Simulation summary

[HSE06-D3(BJ)//r2SCAN+rVV10] otherwise bromine-terminated Si(001) 2x1 surface, reaction SiH2Cl2(g) → SiH2Cl* + Cl* (dissociative adsorption) at the two atoms of one dimer (bare Si and bare Si), 2.36 nm² cell (remark: not checked against measurements): E_ads before reaction (negative = bound) = -0.86 eV, E(product) − E(separated reactants) = -2.39 eV
[HSE06-D3(BJ)//r2SCAN+rVV10] α-cristobalite SiO2(101) with 4.9 Q3 silanols (single Si-OH) per nm², reaction O-Zr(NMe2)3* + H2O → O-Zr(NMe2)2(OH)* + HNMe2 (co-reactant's ligand exchange; following O-H* + Zr(NMe2)4 → O-Zr(NMe2)3* + HNMe2; the grafted Zr is bonded to one O and one OH of the surface), 1.63 nm² cell (remark: not checked against measurements; the starting surface has a lower form): E_ads before reaction (negative = bound) = -0.62 eV, overall reaction energy at the best site found, separated reactants to separated products = -0.62 eV
[rev-vdW-DF2//r2SCAN+rVV10] β-phase Si3N4 (0001) surface functionalized with NH2 at 6.0 groups/nm² and NH at 6.0 groups/nm², etch step (*N)SnF3 + HF(g) → *NH + SnF4(g) (HF breaking the last Sn-N back bond; once the site has reacted with 2 HF; Sn in place of the reacting Si atom; the site also has a dative bond to *NH; the site also has a dative bond to *NH2), 1.50 nm² cell (remark: not checked against measurements): adsorption energy E_ads before reaction (negative = exothermic) = -0.70 eV, reaction energy from separated reactants to separated products = 1.14 eV, energy of the separated products relative to the separated reactants for the best site found = 1.01 eV, relative energy of the adsorbed product state (separated reactants = 0) = -1.22 eV, E_des of the gaseous product = 2.36 eV
[RPBE//r2SCAN+rVV10] otherwise H-covered Si(001)-2×1, reaction Si2H6(g) → Si2H5* + H* (dissociative adsorption) at the two atoms of one dimer (bare Ge and bare Ge), 2.36 nm² cell (remark: not checked against measurements): E_ads before reaction (negative = bound) = 0.18 eV, E(product) − E(separated reactants) = -1.05 eV
[rev-vdW-DF2//r2SCAN+rVV10] clean Ge(001)-(2×1) under −1.5% biaxial strain, reaction Ge2H6(g) → GeH3* + GeH3* (dissociative adsorption; the two halves go to facing atoms of two dimer rows) at whichever two nearby dimer atoms give the lowest path (bare Ge and bare Ge), 2.48 nm² cell (remark: not checked against measurements): E_ads before reaction (negative = bound) = -0.49 eV, E(product) − E(separated reactants) = -1.20 eV, reaction energy at the most stable site found, from separated reactants to product = -1.60 eV